Simulation summary

WC predicts that InGa₃Al₂As₅N (Cm) has an energy of mixing from InGa3Al2N6 and InGa3Al2As6 in the Cm structure of 156.2 meV/atom.